Calculated properties

We ran optPBE-vdW on Rb2SCl4Br2 [I4/mmm, no. 139] and found that its calculated Eg^dir is 2.201 eV. We ran LC-ωPBE on ZnAs2Te [R3m, no. 160] ((0001) plane strained biaxially by -0.5%) (remark: doubtful: the step to a band edge, which was taken from another method's bands, may not hold here) and found that its calculated E_gap is 4.59 eV. We ran DFT-HSE06 on CsRbNiC2 [P-6m2, no. 187] and found that its calculated Eg^dir is 1.548 eV. We ran DFT-r2SCAN on HfPdCu [I4mm, no. 107] ((110) plane strained biaxially by -0.5%) and found that its average DOS within approximately ±0.2 eV of the Fermi level is 0.358 states/eV per atom, its average Fermi velocity is 5.367 10⁵ m/s, its strain energy is 0.916 meV atom⁻¹ and its half-trace of the in-plane stress tensor (compression negative) is -1.859 GPa. We ran rMS-RPBEl on NaAu3GeTe4 [P-43m, no. 215] and found that its E_f is -0.05 eV per atom. When HZO (HfZrO4) [Pc, no. 7] is calculated with DFT-r2SCAN, the CBM effective mass is 1.95 m_0. We ran MVS on K3CeSb2S8 [P21/c, no. 14] and found that its calculated E_gap is 0.77 eV. We ran MS0 on Zn6SSeTe4 [P3m1] (remark: doubtful: it includes the strain energy of another functional's geometry) and found that its E_f is -0.50 eV per atom. We ran SevenNet-0 (machine-learned potential) on TaMoNiAl [F-43m] (-0.75% uniaxial strain along [001]) and found that its cell volume per atom is 14.9 Å³ per atom. When Hf2OsPdP2 [P-4m2] is calculated with DFT-PBEsol (remark: without LO-TO splitting), the highest Γ-point phonon frequency is 293 cm-1. We ran DFT (LDA) on La2Ni4ZnGa3 [P-4m2, no. 115] (remark: doubtful: it includes the strain energy of another functional's geometry) and found that its E_f is -0.51 eV per atom. When Zr2Nb3CrN6 [P3m1, no. 156] (ferromagnetic configuration) is calculated with HSE03, the average DOS within approximately ±0.4 eV of the Fermi level is 0.316 states/eV per atom, the near-EF spin polarization is -9.67 % and the maximum local spin moment is 2.412 μ_B. When V2ZrTaW4Si4 [Amm2, no. 38] is calculated with PET-MAD-S 1.6 (machine-learned potential), the cell volume per atom is 14.7 Å³ per atom. We ran EAM (force field) on Fe3Co4Pt3 [P3m1, no. 156] and found that its compression modulus is 180 GPa. When Ag2BrI [P4/mmm, no. 123] is calculated with PET-OMat-S (machine-learned potential), the stiffness matrix element C44 is 9.23 GPa, the Hill-averaged Poisson ratio is 0.367, the polycrystalline longitudinal sound velocity is 2.727 km/s, the aggregate shear-wave velocity VS is 1.250 km/s and the Debye temperature from elastic constants is 139.7 K. When Mo3S4 [R-3, no. 148] is calculated with DFT-r2SCAN, the a is 9.240 Å, the unit-cell parameter c is 10.96 Å, the D_calc is 5.116 g/cm3, the mean nearest-neighbour distance is 2.421 Å, the shortest center-to-vertex distance in the S coordination polyhedron is 2.416 Å and the longest S bond length in the first coordination shell is 2.451 Å. In experiments on Mo3S4 (R-3), a = 9.2, c = 10.88 Å (α) and the density is 5.2 g/cm³ (X-ray density from lattice parameters).